1. R3m InGaZnO4 with 25% of the Zn atoms replaced by W (3.1×10²¹ cm⁻³), gallium and zinc occupying different crystal layers, neutral dopant superlattice, r2SCAN cell parameters of the undoped host, site symmetry m (C_s), SOC excluded: HSE06 on r²SCAN geometries (remark: not checked against measurements; another form is close in energy, and other methods may prefer it; one dopant per cell can't show mixed charge states) n/N_D 1
2. F-43m SiGe host with bismuth incorporated at 0.926% of the germanium lattice positions (2.2×10²⁰ cm⁻³), ordered alloy supercell, periodic charge-neutral doping, pristine r2SCAN lattice constants, SOC not included: r2SCAN (remark: not checked against measurements) n/N_D 1
3. As-doped 4H-SiC (P6₃mc, 1.56% of C sites substituted, 7.6×10²⁰ cm⁻³), charge-neutral periodic doping, hexagonal site bonded to 4 silicon atoms, cell fixed to the undoped r2SCAN lattice, dopant site symmetry 3m, no spin-orbit interaction: HSE06 on r²SCAN geometries (remark: not checked against measurements; another form is close in energy, and other methods may prefer it) n/N_D 1
4. SnO2 (P42/mnm) with P on 4.17% of the Sn sites (1.1×10²¹ cm⁻³), periodic array of neutral dopants, at the undoped r2SCAN lattice, no spin-orbit coupling: HSE06 on r²SCAN geometries (remark: not checked against measurements) n/N_D 1, calculated bandgap of the undoped material 2.828 eV
5. R3m InGaZnO4 with 25% of the Zn atoms replaced by Ti (3.1×10²¹ cm⁻³), crystal with separate Ga and Zn layers, neutral dopants in a periodic supercell, undoped r2SCAN lattice parameters, without SOC: TASK on r²SCAN geometries (remark: not checked against measurements; one dopant per cell can't show mixed charge states; dopant states pin the Fermi level, so the carrier count is an estimate) n/N_D 0.73
6. R3m InGaZnO4 with 11.1% of the Ga atoms replaced by W (1.4×10²¹ cm⁻³), gallium and zinc occupying different crystal layers, neutral dopant superlattice, r2SCAN cell parameters of the undoped host, site symmetry m (C_s), SOC excluded: r2SCAN (remark: not checked against measurements; another form is close in energy, and other methods may prefer it; one dopant per cell can't show mixed charge states) n/N_D 1
7. Zr-doped InGaZnO4 (R3m, 4% of Ga sites, 4.9×10²⁰ cm⁻³), crystal with separate Ga and Zn layers, neutral dopants in a periodic supercell, undoped r2SCAN lattice parameters, without SOC: LAK on r²SCAN geometries (remark: not checked against measurements) n/N_D 1
8. Fd-3m germanium host with phosphorus impurities at 3.12% occupancy of the Ge site (1.4×10²¹ cm⁻³), periodically repeated neutral dopants, lattice constants fixed at the undoped r2SCAN values, no SOC, L-point conduction band edge: r2SCAN (remark: not checked against measurements) n/N_D 1
9. Sb-doped InGaZnO4 (R3m, 6.25% of Zn sites, 7.7×10²⁰ cm⁻³), gallium and zinc occupying different crystal layers, neutral dopant superlattice, r2SCAN cell parameters of the undoped host, site symmetry m (C_s), SOC excluded: LAK on r²SCAN geometries (remark: not checked against measurements; one dopant per cell can't show mixed charge states) n/N_D 1
10. β-Ga2O3 (C2/m) with Cl on 1.67% of the O sites (9.5×10²⁰ cm⁻³), periodic array of neutral dopants, site beside 3 Ga (1 of them tetrahedral), at the undoped r2SCAN lattice, no spin-orbit coupling: r2SCAN (remark: not checked against measurements) n/N_D 1
11. SnO2 (P42/mnm) with Nb on 2.08% of the Sn sites (5.7×10²⁰ cm⁻³), periodic array of neutral dopants, at the undoped r2SCAN lattice, no spin-orbit coupling: r2SCAN (remark: not checked against measurements; one dopant per cell can't show mixed charge states; dopant states pin the Fermi level, so the carrier count is an estimate) n/N_D 0.88
12. InGaZnO4 (R3m) with Ti on 6.25% of the Zn sites (7.7×10²⁰ cm⁻³), crystal with Ga and Zn in separate layers, periodic array of neutral dopants, at the undoped r2SCAN lattice, no spin-orbit coupling: LAK on r²SCAN geometries (remark: not checked against measurements) n/N_D 2